Relaxed structures from a DFT study of Mo on Si's site at the threading edge (a-type) dislocation in SiC (P63mc)

They can include metastable forms and reference structures, such as a clean host or a free molecule. Learned potentials proposed many of the starting structures, and made any amorphous part.

The defect in the perfect supercell (C240MoSi239, net moment 2 μB), relaxed in r2SCAN:
480
Lattice="15.3883 -15.992 0 15.3883 15.992 0 0 0 10.0766" pbc="T T T"
Si 13.825 -13.289 0.004
Si 16.952 -13.289 0.004
Si 12.301 -10.643 -0.001
Si 18.476 -10.643 0
Si 3.123 0.002 0.004
Si 6.176 -0.001 -0.001
Si 24.601 -0.001 -0.001
Si 27.655 0.002 0.003
Si 12.3 10.643 -0.001
Si 18.477 10.643 -0.001
Si 13.83 13.286 0.004
Si 16.948 13.286 0.004
C 13.847 -13.32 1.892
C 16.93 -13.32 1.892
C 12.308 -10.654 1.888
C 15.389 -10.656 1.886
C 18.469 -10.654 1.888
C 7.695 -7.996 1.887
C 10.771 -7.992 1.887
C 13.849 -7.992 1.887
C 16.927 -7.992 1.887
C 20.006 -7.992 1.887
C 6.158 -5.333 1.887
C 9.234 -5.33 1.887
C 12.311 -5.329 1.887
C 15.388 -5.328 1.887
C 18.466 -5.329 1.887
C 21.543 -5.33 1.887
C 24.619 -5.333 1.887
C 4.621 -2.668 1.886
C 7.697 -2.666 1.887
C 10.774 -2.665 1.887
C 13.85 -2.664 1.887
C 16.927 -2.664 1.887
C 20.003 -2.665 1.887
C 23.08 -2.666 1.887
C 26.156 -2.668 1.886
C 3.085 -0.002 1.892
C 6.163 -0.001 1.888
C 9.237 0 1.887
C 12.312 0 1.887
C 15.388 0 1.887
C 18.464 0 1.887
C 21.54 0 1.887
C 24.614 -0.001 1.888
C 27.692 -0.001 1.892
C 4.619 2.667 1.887
C 7.696 2.665 1.887
C 10.773 2.665 1.887
C 13.85 2.665 1.887
C 16.927 2.665 1.887
C 20.004 2.665 1.887
C 23.081 2.665 1.887
C 26.158 2.667 1.887
C 6.156 5.332 1.887
C 9.233 5.329 1.887
C 12.31 5.329 1.887
C 15.388 5.329 1.887
C 18.466 5.329 1.887
C 21.544 5.329 1.887
C 24.621 5.332 1.887
C 7.694 7.996 1.887
C 10.77 7.992 1.887
C 13.849 7.993 1.887
C 16.928 7.993 1.887
C 20.007 7.992 1.887
C 12.306 10.655 1.888
C 15.389 10.657 1.887
C 18.471 10.655 1.888
C 13.845 13.321 1.892
C 16.932 13.321 1.892
C 0.001 0 1.978
Si 15.389 -14.207 2.535
Si 13.848 -11.541 2.519
Si 16.929 -11.541 2.519
Si 9.234 -8.883 2.518
Si 12.31 -8.879 2.519
Si 15.389 -8.88 2.518
Si 18.467 -8.879 2.519
Si 21.543 -8.883 2.518
Si 7.696 -6.22 2.518
Si 10.772 -6.217 2.519
Si 13.85 -6.216 2.518
Si 16.927 -6.216 2.518
Si 20.005 -6.217 2.519
Si 23.081 -6.22 2.518
Si 6.159 -3.556 2.518
Si 9.235 -3.554 2.518
Si 12.312 -3.553 2.518
Si 15.388 -3.552 2.518
Si 18.465 -3.553 2.518
Si 21.542 -3.554 2.518
Si 24.618 -3.556 2.518
Si 1.546 -0.893 2.534
Si 4.625 -0.891 2.519
Si 7.699 -0.89 2.519
Si 10.775 -0.889 2.519
Si 13.85 -0.888 2.518
Si 16.927 -0.888 2.518
Si 20.002 -0.888 2.519
Si 23.078 -0.889 2.519
Si 26.152 -0.891 2.519
Si 29.232 -0.893 2.534
Si 3.081 1.778 2.519
Si 6.158 1.776 2.518
Si 9.235 1.776 2.518
Si 12.312 1.777 2.518
Si 15.388 1.777 2.518
Si 18.465 1.777 2.518
Si 21.542 1.776 2.518
Si 24.619 1.777 2.518
Si 27.697 1.778 2.519
Si 4.618 4.444 2.518
Si 7.694 4.442 2.518
Si 10.772 4.441 2.518
Si 13.85 4.441 2.518
Si 16.927 4.441 2.518
Si 20.005 4.441 2.518
Si 23.083 4.442 2.518
Si 26.16 4.444 2.518
Si 9.231 7.106 2.519
Si 12.31 7.105 2.518
Si 15.388 7.106 2.518
Si 18.467 7.105 2.518
Si 21.545 7.106 2.519
Si 10.768 9.769 2.519
Si 13.848 9.77 2.518
Si 16.929 9.77 2.518
Si 20.009 9.769 2.519
Si 12.305 12.432 2.519
Si 15.389 12.434 2.519
Si 18.472 12.432 2.519
C 15.389 -14.206 4.433
C 13.849 -11.541 4.411
C 16.928 -11.541 4.411
C 9.234 -8.884 4.413
C 12.31 -8.88 4.413
C 15.388 -8.88 4.413
C 18.467 -8.88 4.413
C 21.543 -8.884 4.413
C 7.697 -6.22 4.413
C 10.773 -6.217 4.413
C 13.85 -6.216 4.413
C 16.927 -6.216 4.413
C 20.004 -6.217 4.413
C 23.08 -6.22 4.413
C 6.16 -3.556 4.413
C 9.236 -3.554 4.413
C 12.312 -3.553 4.413
C 15.388 -3.552 4.413
C 18.465 -3.553 4.413
C 21.541 -3.554 4.413
C 24.617 -3.556 4.413
C 1.547 -0.894 4.433
C 4.625 -0.892 4.411
C 7.699 -0.889 4.413
C 10.774 -0.889 4.413
C 13.85 -0.888 4.413
C 16.927 -0.888 4.413
C 20.003 -0.888 4.413
C 23.078 -0.889 4.413
C 26.152 -0.892 4.411
C 29.23 -0.893 4.433
C 3.079 1.777 4.413
C 6.157 1.776 4.413
C 9.234 1.776 4.413
C 12.311 1.777 4.413
C 15.388 1.777 4.413
C 18.465 1.777 4.413
C 21.543 1.776 4.413
C 24.62 1.776 4.413
C 27.698 1.777 4.413
C 4.617 4.443 4.413
C 7.694 4.442 4.413
C 10.772 4.441 4.413
C 13.85 4.442 4.413
C 16.927 4.442 4.413
C 20.005 4.441 4.413
C 23.083 4.442 4.413
C 26.16 4.443 4.413
C 9.231 7.106 4.413
C 12.31 7.106 4.413
C 15.388 7.106 4.413
C 18.467 7.106 4.413
C 21.546 7.106 4.413
C 10.768 9.769 4.413
C 13.849 9.771 4.413
C 16.928 9.771 4.413
C 20.009 9.769 4.413
C 12.304 12.432 4.411
C 15.389 12.436 4.413
C 18.473 12.432 4.411
Si 13.846 -13.316 5.035
Si 16.93 -13.316 5.035
Si 12.309 -10.656 5.036
Si 15.389 -10.656 5.037
Si 18.468 -10.656 5.036
Si 7.695 -7.997 5.037
Si 10.772 -7.993 5.037
Si 13.85 -7.992 5.037
Si 16.927 -7.992 5.037
Si 20.005 -7.993 5.037
Si 6.158 -5.333 5.037
Si 9.234 -5.33 5.037
Si 12.311 -5.329 5.037
Si 15.388 -5.329 5.037
Si 18.466 -5.329 5.037
Si 21.543 -5.33 5.037
Si 24.619 -5.333 5.037
Si 4.622 -2.668 5.037
Si 7.697 -2.666 5.037
Si 10.774 -2.665 5.037
Si 13.85 -2.664 5.037
Si 16.927 -2.664 5.037
Si 20.003 -2.665 5.037
Si 23.08 -2.666 5.037
Si 26.156 -2.668 5.037
Si 3.089 -0.003 5.035
Si 6.161 -0.001 5.036
Si 9.236 0 5.037
Si 12.312 0 5.037
Si 15.388 0 5.037
Si 18.465 0 5.037
Si 21.541 0 5.037
Si 24.616 -0.001 5.036
Si 27.689 -0.003 5.035
Si 4.618 2.666 5.037
Si 7.695 2.665 5.037
Si 10.773 2.665 5.037
Si 13.85 2.665 5.037
Si 16.927 2.665 5.037
Si 20.004 2.665 5.037
Si 23.082 2.665 5.037
Si 26.159 2.666 5.037
Si 6.156 5.331 5.037
Si 9.233 5.329 5.037
Si 12.31 5.329 5.037
Si 15.388 5.33 5.037
Si 18.466 5.329 5.037
Si 21.544 5.329 5.037
Si 24.621 5.331 5.037
Si 7.693 7.995 5.037
Si 10.77 7.993 5.037
Si 13.849 7.994 5.037
Si 16.928 7.994 5.037
Si 20.007 7.993 5.037
Si 12.307 10.657 5.036
Si 15.389 10.659 5.037
Si 18.47 10.656 5.036
Si 13.842 13.318 5.035
Si 16.935 13.318 5.035
Si 0 0 5.05
C 13.844 -13.31 6.916
C 16.933 -13.31 6.916
C 12.308 -10.654 6.924
C 15.388 -10.656 6.926
C 18.469 -10.654 6.924
C 7.695 -7.996 6.925
C 10.771 -7.992 6.925
C 13.849 -7.992 6.925
C 16.927 -7.992 6.925
C 20.006 -7.992 6.925
C 6.158 -5.332 6.925
C 9.234 -5.33 6.925
C 12.311 -5.329 6.925
C 15.388 -5.329 6.925
C 18.466 -5.329 6.925
C 21.543 -5.33 6.925
C 24.619 -5.332 6.925
C 4.62 -2.668 6.926
C 7.697 -2.666 6.925
C 10.774 -2.665 6.925
C 13.85 -2.664 6.925
C 16.927 -2.664 6.925
C 20.003 -2.665 6.925
C 23.08 -2.666 6.925
C 26.157 -2.668 6.926
C 3.095 -0.004 6.916
C 6.163 -0.001 6.924
C 9.237 -0.001 6.925
C 12.313 0 6.925
C 15.388 0 6.925
C 18.464 0 6.925
C 21.54 0 6.925
C 24.614 -0.001 6.924
C 27.682 -0.004 6.916
C 4.62 2.667 6.927
C 7.696 2.665 6.926
C 10.773 2.665 6.926
C 13.85 2.665 6.925
C 16.927 2.665 6.925
C 20.004 2.665 6.925
C 23.081 2.665 6.926
C 26.158 2.667 6.927
C 6.156 5.332 6.926
C 9.233 5.329 6.925
C 12.31 5.329 6.926
C 15.388 5.329 6.925
C 18.466 5.329 6.926
C 21.544 5.329 6.925
C 24.621 5.332 6.926
C 7.694 7.996 6.925
C 10.77 7.992 6.925
C 13.849 7.993 6.926
C 16.928 7.993 6.926
C 20.007 7.992 6.925
C 12.306 10.654 6.924
C 15.389 10.657 6.927
C 18.471 10.654 6.924
C 13.838 13.313 6.916
C 16.939 13.313 6.916
C 0 0 6.973
Si 1.577 0.91 7.538
Si 29.2 0.91 7.538
Si 15.389 14.171 7.538
Si 12.305 -12.428 7.557
Si 15.388 -12.434 7.554
Si 18.472 -12.428 7.557
Si 10.769 -9.767 7.556
Si 13.848 -9.768 7.556
Si 16.928 -9.768 7.556
Si 20.008 -9.767 7.556
Si 9.233 -7.106 7.557
Si 12.31 -7.105 7.556
Si 15.388 -7.105 7.556
Si 18.466 -7.105 7.556
Si 21.544 -7.105 7.557
Si 4.619 -4.446 7.556
Si 7.696 -4.442 7.556
Si 10.773 -4.441 7.556
Si 13.85 -4.441 7.557
Si 16.927 -4.441 7.557
Si 20.004 -4.441 7.556
Si 23.081 -4.442 7.556
Si 26.158 -4.446 7.556
Si 3.081 -1.779 7.554
Si 6.16 -1.778 7.556
Si 9.236 -1.777 7.556
Si 12.312 -1.776 7.557
Si 15.388 -1.776 7.557
Si 18.465 -1.776 7.557
Si 21.541 -1.777 7.556
Si 24.617 -1.778 7.556
Si 27.696 -1.779 7.554
Si 4.629 0.889 7.557
Si 7.701 0.888 7.556
Si 10.775 0.888 7.557
Si 13.851 0.888 7.557
Si 16.926 0.888 7.557
Si 20.002 0.888 7.557
Si 23.076 0.888 7.556
Si 26.148 0.889 7.557
Si 6.159 3.555 7.557
Si 9.235 3.553 7.557
Si 12.311 3.553 7.557
Si 15.388 3.553 7.557
Si 18.465 3.553 7.557
Si 21.542 3.553 7.557
Si 24.618 3.555 7.557
Si 7.695 6.219 7.557
Si 10.771 6.216 7.557
Si 13.849 6.216 7.557
Si 16.928 6.216 7.557
Si 20.006 6.216 7.557
Si 23.082 6.219 7.557
Si 9.232 8.883 7.556
Si 12.308 8.878 7.556
Si 15.388 8.879 7.557
Si 18.469 8.878 7.556
Si 21.545 8.883 7.556
Si 13.844 11.539 7.557
Si 16.933 11.538 7.557
C 1.687 0.974 9.402
C 29.091 0.974 9.402
C 15.389 14.044 9.402
C 12.291 -12.408 9.452
C 15.389 -12.433 9.451
C 18.486 -12.408 9.452
C 10.764 -9.761 9.451
C 13.848 -9.767 9.451
C 16.929 -9.767 9.451
C 20.013 -9.761 9.451
C 9.231 -7.104 9.451
C 12.31 -7.104 9.451
C 15.388 -7.104 9.451
C 18.467 -7.104 9.451
C 21.546 -7.104 9.451
C 4.62 -4.447 9.451
C 7.696 -4.442 9.451
C 10.773 -4.441 9.451
C 13.85 -4.441 9.451
C 16.927 -4.441 9.451
C 20.004 -4.441 9.451
C 23.081 -4.442 9.451
C 26.157 -4.447 9.451
C 3.082 -1.779 9.451
C 6.161 -1.778 9.451
C 9.236 -1.777 9.451
C 12.312 -1.776 9.451
C 15.388 -1.776 9.451
C 18.465 -1.776 9.451
C 21.541 -1.777 9.451
C 24.616 -1.778 9.451
C 27.695 -1.779 9.451
C 4.653 0.891 9.452
C 7.708 0.889 9.451
C 10.777 0.888 9.451
C 13.851 0.888 9.451
C 16.926 0.888 9.451
C 20 0.888 9.451
C 23.069 0.889 9.451
C 26.124 0.891 9.452
C 6.163 3.558 9.451
C 9.236 3.553 9.451
C 12.312 3.552 9.451
C 15.388 3.552 9.451
C 18.465 3.552 9.451
C 21.541 3.553 9.451
C 24.614 3.558 9.451
C 7.697 6.22 9.451
C 10.771 6.214 9.451
C 13.849 6.215 9.451
C 16.928 6.215 9.451
C 20.006 6.214 9.451
C 23.08 6.22 9.451
C 9.232 8.883 9.451
C 12.305 8.871 9.451
C 15.388 8.875 9.451
C 18.472 8.871 9.451
C 21.544 8.883 9.451
C 13.834 11.517 9.452
C 16.943 11.517 9.452
Mo 0.001 0 9.983
Si 15.389 -10.653 10.074
Si 7.694 -7.996 10.075
Si 10.769 -7.989 10.075
Si 13.849 -7.991 10.075
Si 16.928 -7.991 10.075
Si 20.008 -7.989 10.075
Si 6.159 -5.333 10.075
Si 9.234 -5.329 10.075
Si 12.311 -5.328 10.075
Si 15.388 -5.328 10.075
Si 18.466 -5.328 10.075
Si 21.543 -5.329 10.075
Si 24.618 -5.333 10.075
Si 4.623 -2.669 10.074
Si 7.698 -2.666 10.075
Si 10.774 -2.665 10.075
Si 13.85 -2.664 10.075
Si 16.927 -2.664 10.075
Si 20.003 -2.665 10.075
Si 23.079 -2.666 10.075
Si 26.154 -2.669 10.074
Si 9.241 0 10.075
Si 12.314 0 10.075
Si 15.388 0 10.075
Si 18.463 0 10.075
Si 21.536 0 10.075
Si 4.626 2.671 10.075
Si 7.699 2.665 10.075
Si 10.774 2.664 10.075
Si 13.85 2.664 10.075
Si 16.927 2.664 10.075
Si 20.003 2.664 10.075
Si 23.078 2.665 10.075
Si 26.151 2.671 10.075
Si 6.159 5.334 10.075
Si 9.233 5.329 10.075
Si 12.311 5.328 10.075
Si 15.388 5.328 10.075
Si 18.466 5.328 10.075
Si 21.544 5.329 10.075
Si 24.618 5.334 10.075
Si 7.694 7.996 10.075
Si 10.768 7.989 10.075
Si 13.848 7.99 10.075
Si 16.929 7.99 10.075
Si 20.009 7.989 10.075
Si 15.389 10.649 10.075

The defect in the perfect supercell (C240MoSi239, net moment 2 μB), relaxed in r2SCAN:
480
Lattice="15.3883 -15.992 0 15.3883 15.992 0 0 0 10.0766" pbc="T T T"
Si 16.927 -13.309 0.025
Si 12.309 -10.659 -0.001
Si 3.093 -0.009 0.025
Si 30.762 -0.009 0.025
Si 7.697 2.665 -0.001
Si 26.158 2.665 -0.001
Si 24.621 5.33 -0.001
Si 16.927 7.994 -0.001
Si 15.388 10.658 -0.001
Si 18.467 10.658 -0.001
C 13.848 -13.326 1.887
C 16.927 -13.311 1.91
C 12.31 -10.66 1.888
C 15.385 -10.654 1.885
C 18.469 -10.654 1.885
C 7.696 -7.998 1.887
C 10.772 -7.996 1.887
C 13.848 -7.992 1.887
C 16.927 -7.992 1.886
C 20.006 -7.992 1.887
C 6.158 -5.335 1.887
C 9.235 -5.332 1.887
C 12.311 -5.329 1.887
C 15.389 -5.328 1.887
C 18.466 -5.328 1.887
C 21.544 -5.329 1.887
C 24.62 -5.332 1.887
C 4.622 -2.672 1.885
C 7.698 -2.667 1.887
C 10.774 -2.665 1.887
C 13.851 -2.664 1.887
C 16.927 -2.664 1.887
C 20.004 -2.664 1.887
C 23.081 -2.665 1.887
C 26.157 -2.667 1.887
C 3.092 -0.009 1.91
C 6.163 -0.001 1.885
C 9.238 0 1.887
C 12.313 0.001 1.887
C 15.389 0.001 1.887
C 18.465 0.001 1.887
C 21.542 0.001 1.887
C 24.617 0 1.887
C 27.691 -0.001 1.885
C 30.763 -0.008 1.91
C 4.618 2.666 1.887
C 7.696 2.665 1.888
C 10.773 2.665 1.887
C 13.85 2.666 1.887
C 16.927 2.666 1.887
C 20.004 2.666 1.887
C 23.082 2.665 1.887
C 26.159 2.665 1.888
C 6.156 5.332 1.888
C 9.233 5.33 1.888
C 12.311 5.33 1.888
C 15.389 5.33 1.888
C 18.466 5.33 1.888
C 21.544 5.33 1.888
C 24.622 5.33 1.888
C 7.694 7.996 1.887
C 10.771 7.994 1.887
C 13.849 7.994 1.888
C 16.927 7.995 1.888
C 20.006 7.994 1.888
C 12.308 10.657 1.887
C 15.388 10.659 1.888
C 18.467 10.659 1.888
C 13.845 13.32 1.885
C 16.927 13.324 1.887
Si 15.386 -14.214 2.522
Si 13.85 -11.548 2.518
Si 16.927 -11.532 2.518
Si 9.234 -8.885 2.518
Si 12.311 -8.883 2.518
Si 15.387 -8.878 2.517
Si 18.468 -8.878 2.517
Si 21.544 -8.883 2.518
Si 7.697 -6.222 2.518
Si 10.774 -6.219 2.518
Si 13.85 -6.216 2.518
Si 16.927 -6.215 2.518
Si 20.005 -6.216 2.518
Si 23.081 -6.219 2.518
Si 6.16 -3.559 2.518
Si 9.236 -3.555 2.518
Si 12.312 -3.553 2.518
Si 15.389 -3.552 2.518
Si 18.466 -3.552 2.518
Si 21.543 -3.553 2.518
Si 24.618 -3.555 2.518
Si 1.539 -0.893 2.522
Si 4.632 -0.898 2.518
Si 7.701 -0.89 2.518
Si 10.775 -0.889 2.518
Si 13.851 -0.888 2.518
Si 16.927 -0.887 2.518
Si 20.004 -0.887 2.518
Si 23.079 -0.888 2.518
Si 26.154 -0.89 2.518
Si 29.222 -0.898 2.518
Si 3.081 1.778 2.522
Si 6.157 1.776 2.518
Si 9.235 1.776 2.518
Si 12.312 1.777 2.518
Si 15.389 1.777 2.518
Si 18.466 1.777 2.518
Si 21.543 1.777 2.518
Si 24.62 1.776 2.518
Si 27.697 1.776 2.518
Si 4.617 4.444 2.518
Si 7.695 4.442 2.519
Si 10.772 4.442 2.518
Si 13.85 4.442 2.518
Si 16.927 4.442 2.518
Si 20.005 4.442 2.519
Si 23.082 4.442 2.519
Si 26.16 4.442 2.519
Si 9.232 7.107 2.518
Si 12.31 7.106 2.519
Si 15.388 7.107 2.519
Si 18.466 7.107 2.519
Si 21.545 7.106 2.518
Si 10.769 9.77 2.518
Si 13.848 9.771 2.519
Si 16.927 9.771 2.519
Si 20.007 9.771 2.519
Si 12.306 12.433 2.518
Si 15.387 12.436 2.518
Si 18.468 12.436 2.518
C 15.386 -14.215 4.416
C 13.85 -11.548 4.414
C 16.927 -11.524 4.402
C 9.235 -8.886 4.413
C 12.312 -8.883 4.413
C 15.387 -8.876 4.411
C 18.468 -8.876 4.411
C 21.543 -8.883 4.413
C 7.698 -6.222 4.412
C 10.774 -6.219 4.413
C 13.85 -6.215 4.412
C 16.927 -6.214 4.412
C 20.005 -6.215 4.412
C 23.081 -6.219 4.413
C 6.163 -3.56 4.412
C 9.238 -3.556 4.412
C 12.313 -3.552 4.412
C 15.389 -3.551 4.412
C 18.466 -3.551 4.412
C 21.542 -3.552 4.412
C 24.617 -3.556 4.412
C 1.539 -0.892 4.416
C 4.639 -0.902 4.402
C 7.703 -0.891 4.412
C 10.777 -0.889 4.412
C 13.852 -0.887 4.412
C 16.927 -0.887 4.412
C 20.003 -0.887 4.412
C 23.078 -0.889 4.412
C 26.151 -0.891 4.412
C 29.216 -0.902 4.402
C 3.08 1.778 4.415
C 6.157 1.775 4.414
C 9.235 1.776 4.413
C 12.312 1.777 4.413
C 15.389 1.778 4.413
C 18.466 1.778 4.413
C 21.543 1.777 4.413
C 24.62 1.776 4.413
C 27.698 1.775 4.414
C 4.616 4.444 4.414
C 7.694 4.442 4.413
C 10.772 4.442 4.413
C 13.85 4.442 4.413
C 16.927 4.442 4.413
C 20.005 4.442 4.413
C 23.083 4.442 4.413
C 26.161 4.442 4.413
C 9.232 7.106 4.413
C 12.31 7.106 4.413
C 15.388 7.107 4.413
C 18.466 7.107 4.413
C 21.545 7.106 4.413
C 10.768 9.769 4.412
C 13.848 9.771 4.413
C 16.927 9.772 4.414
C 20.007 9.771 4.413
C 12.304 12.432 4.412
C 15.387 12.437 4.414
C 18.468 12.437 4.414
Si 13.848 -13.326 5.04
Si 16.927 -13.302 5.012
Si 12.31 -10.66 5.037
Si 15.386 -10.65 5.036
Si 18.469 -10.65 5.036
Si 7.696 -7.998 5.037
Si 10.773 -7.996 5.037
Si 13.848 -7.99 5.036
Si 16.927 -7.99 5.036
Si 20.007 -7.99 5.036
Si 6.16 -5.336 5.037
Si 9.236 -5.332 5.036
Si 12.311 -5.328 5.036
Si 15.389 -5.327 5.036
Si 18.466 -5.327 5.036
Si 21.543 -5.328 5.036
Si 24.619 -5.332 5.036
Si 4.625 -2.674 5.036
Si 7.7 -2.668 5.036
Si 10.775 -2.665 5.036
Si 13.851 -2.664 5.036
Si 16.927 -2.663 5.036
Si 20.004 -2.664 5.036
Si 23.08 -2.665 5.036
Si 26.155 -2.669 5.036
Si 3.1 -0.013 5.011
Si 6.167 -0.004 5.036
Si 9.24 -0.001 5.037
Si 12.314 0 5.037
Si 15.389 0.001 5.037
Si 18.465 0.001 5.037
Si 21.541 0 5.037
Si 24.615 -0.001 5.037
Si 27.688 -0.004 5.036
Si 30.755 -0.013 5.012
Si 4.618 2.666 5.04
Si 7.696 2.665 5.037
Si 10.773 2.665 5.037
Si 13.85 2.666 5.037
Si 16.927 2.666 5.037
Si 20.004 2.666 5.037
Si 23.081 2.665 5.037
Si 26.159 2.665 5.037
Si 6.156 5.332 5.037
Si 9.233 5.33 5.037
Si 12.311 5.33 5.037
Si 15.389 5.33 5.037
Si 18.466 5.33 5.037
Si 21.544 5.33 5.037
Si 24.622 5.33 5.037
Si 7.694 7.996 5.037
Si 10.77 7.993 5.037
Si 13.849 7.994 5.037
Si 16.927 7.995 5.037
Si 20.006 7.994 5.037
Si 12.306 10.656 5.037
Si 15.387 10.659 5.037
Si 18.467 10.659 5.037
Si 13.841 13.317 5.037
Si 16.927 13.324 5.04
C 13.845 -13.325 6.929
C 16.928 -13.188 6.881
C 12.308 -10.658 6.926
C 15.376 -10.632 6.925
C 18.479 -10.632 6.925
C 7.697 -8 6.925
C 10.772 -7.995 6.926
C 13.845 -7.985 6.925
C 16.927 -7.987 6.924
C 20.01 -7.985 6.925
C 6.163 -5.341 6.925
C 9.236 -5.332 6.925
C 12.31 -5.327 6.925
C 15.388 -5.326 6.925
C 18.466 -5.326 6.925
C 21.544 -5.327 6.925
C 24.619 -5.333 6.925
C 4.636 -2.692 6.925
C 7.702 -2.67 6.925
C 10.775 -2.665 6.925
C 13.851 -2.664 6.925
C 16.927 -2.663 6.925
C 20.004 -2.663 6.925
C 23.079 -2.665 6.925
C 26.152 -2.67 6.925
C 3.198 -0.07 6.881
C 30.657 -0.07 6.881
C 6.187 -0.004 6.925
C 9.246 -0.001 6.925
C 12.316 0 6.925
C 15.39 0.001 6.925
C 18.465 0.001 6.925
C 21.539 0.001 6.925
C 24.609 -0.001 6.925
C 27.667 -0.004 6.925
C 4.621 2.667 6.929
C 7.699 2.666 6.926
C 10.775 2.665 6.926
C 13.851 2.665 6.926
C 16.927 2.666 6.926
C 20.004 2.665 6.926
C 23.08 2.665 6.926
C 26.156 2.666 6.926
C 6.158 5.334 6.926
C 9.234 5.33 6.926
C 12.311 5.33 6.926
C 15.389 5.33 6.926
C 18.466 5.33 6.926
C 21.544 5.33 6.926
C 24.621 5.33 6.926
C 7.695 7.997 6.926
C 10.77 7.992 6.926
C 13.849 7.993 6.926
C 16.927 7.993 6.926
C 20.006 7.993 6.926
C 12.304 10.651 6.925
C 15.387 10.656 6.926
C 18.468 10.656 6.926
C 13.83 13.3 6.925
C 16.927 13.321 6.929
Si 12.305 -12.435 7.558
Si 15.373 -12.403 7.557
Si 18.482 -12.402 7.557
Si 10.77 -9.772 7.557
Si 13.841 -9.757 7.557
Si 16.927 -9.761 7.556
Si 20.014 -9.757 7.557
Si 9.234 -7.109 7.556
Si 12.308 -7.102 7.556
Si 15.387 -7.101 7.556
Si 18.468 -7.102 7.556
Si 21.547 -7.102 7.556
Si 4.626 -4.459 7.557
Si 7.698 -4.446 7.556
Si 10.773 -4.441 7.556
Si 13.85 -4.439 7.556
Si 16.927 -4.439 7.556
Si 20.005 -4.439 7.556
Si 23.082 -4.441 7.556
Si 26.157 -4.446 7.556
Si 3.101 -1.809 7.557
Si 6.166 -1.783 7.556
Si 9.239 -1.777 7.556
Si 12.313 -1.776 7.556
Si 15.389 -1.775 7.556
Si 18.465 -1.775 7.556
Si 21.541 -1.776 7.556
Si 24.616 -1.777 7.556
Si 27.689 -1.783 7.556
Mo 1.539 0.888 7.561
Si 4.656 0.884 7.557
Si 7.712 0.888 7.557
Si 10.779 0.889 7.557
Si 13.852 0.889 7.557
Si 16.927 0.889 7.557
Si 20.002 0.889 7.557
Si 23.076 0.889 7.557
Si 26.142 0.888 7.557
Si 29.199 0.883 7.557
Si 6.161 3.557 7.558
Si 9.236 3.554 7.557
Si 12.312 3.554 7.557
Si 15.389 3.553 7.557
Si 18.466 3.553 7.557
Si 21.542 3.554 7.557
Si 24.619 3.554 7.557
Si 7.697 6.22 7.557
Si 10.772 6.217 7.557
Si 13.85 6.217 7.557
Si 16.927 6.217 7.557
Si 20.005 6.217 7.557
Si 23.083 6.217 7.557
Si 9.233 8.883 7.556
Si 12.308 8.878 7.557
Si 15.388 8.88 7.557
Si 18.467 8.88 7.557
Si 21.547 8.878 7.557
Si 13.841 11.533 7.557
Si 16.927 11.542 7.558
Si 15.365 14.183 7.557
C 12.308 -12.437 9.452
C 15.387 -12.432 9.453
C 18.467 -12.432 9.453
C 10.771 -9.772 9.452
C 13.846 -9.767 9.451
C 16.927 -9.768 9.451
C 20.009 -9.767 9.451
C 9.233 -7.108 9.451
C 12.309 -7.105 9.451
C 15.388 -7.104 9.451
C 18.467 -7.104 9.451
C 21.546 -7.105 9.451
C 4.619 -4.449 9.451
C 7.696 -4.444 9.451
C 10.772 -4.441 9.451
C 13.85 -4.44 9.451
C 16.927 -4.44 9.451
C 20.005 -4.44 9.451
C 23.082 -4.441 9.451
C 26.159 -4.444 9.451
C 3.083 -1.782 9.453
C 6.159 -1.78 9.451
C 9.236 -1.777 9.451
C 12.312 -1.776 9.451
C 15.389 -1.776 9.451
C 18.466 -1.776 9.451
C 21.543 -1.776 9.451
C 24.619 -1.777 9.451
C 27.695 -1.779 9.451
C 4.623 0.886 9.453
C 7.701 0.889 9.451
C 10.776 0.889 9.451
C 13.851 0.889 9.451
C 16.927 0.889 9.451
C 20.003 0.889 9.451
C 23.079 0.889 9.451
C 26.154 0.889 9.451
C 29.232 0.886 9.453
C 6.158 3.555 9.452
C 9.235 3.554 9.452
C 12.312 3.554 9.451
C 15.389 3.554 9.451
C 18.466 3.554 9.451
C 21.543 3.554 9.451
C 24.62 3.554 9.452
C 7.696 6.22 9.451
C 10.772 6.218 9.451
C 13.85 6.218 9.451
C 16.927 6.218 9.452
C 20.005 6.218 9.451
C 23.082 6.218 9.451
C 9.233 8.884 9.451
C 12.31 8.881 9.451
C 15.388 8.882 9.452
C 18.466 8.882 9.452
C 21.545 8.881 9.451
C 13.847 11.543 9.451
C 16.927 11.546 9.452
C 15.383 14.21 9.454
C 1.539 0.888 9.6
Si 13.848 -13.326 10.075
Si 15.386 -10.654 10.074
Si 18.469 -10.654 10.074
Si 7.695 -7.998 10.075
Si 10.772 -7.995 10.075
Si 13.848 -7.992 10.075
Si 16.927 -7.992 10.074
Si 20.007 -7.992 10.075
Si 6.158 -5.335 10.075
Si 9.235 -5.332 10.075
Si 12.311 -5.329 10.075
Si 15.388 -5.328 10.075
Si 18.466 -5.328 10.074
Si 21.544 -5.329 10.075
Si 24.62 -5.332 10.075
Si 4.622 -2.672 10.075
Si 7.698 -2.667 10.075
Si 10.774 -2.665 10.075
Si 13.851 -2.664 10.075
Si 16.927 -2.664 10.075
Si 20.004 -2.664 10.075
Si 23.081 -2.665 10.075
Si 26.157 -2.667 10.075
Si 6.163 -0.002 10.074
Si 9.238 0 10.075
Si 12.313 0.001 10.075
Si 15.389 0.001 10.075
Si 18.465 0.001 10.075
Si 21.541 0 10.075
Si 24.617 0 10.075
Si 27.691 -0.002 10.074
Si 4.619 2.666 10.075
Si 10.774 2.665 10.075
Si 13.851 2.665 10.075
Si 16.927 2.665 10.075
Si 20.004 2.665 10.075
Si 23.081 2.665 10.075
Si 6.157 5.332 10.075
Si 9.234 5.33 10.075
Si 12.311 5.33 10.075
Si 15.389 5.33 10.075
Si 18.466 5.33 10.075
Si 21.544 5.33 10.075
Si 7.695 7.997 10.075
Si 10.771 7.994 10.075
Si 13.849 7.994 10.075
Si 20.006 7.994 10.075
Si 12.308 10.657 10.075
Si 13.845 13.32 10.075
Si 16.927 13.324 10.075
